Calculated properties

- CaWO₄ [I4₁/a]: HSE06+BSE lowest direct exciton binding energy 1.420 eV, lowest optically allowed excitonic transition energy 4.598 eV, index of refraction at 589 nm (excitons included) 2.049 [experiment: refractive index = 1.92 (scheelite, at 589 nm, mean index)]
- Ba3GaO4F [I4/mcm]: HSE06+BSE lowest direct exciton binding energy 0.584 eV, index of refraction at 589 nm (excitons included) 1.995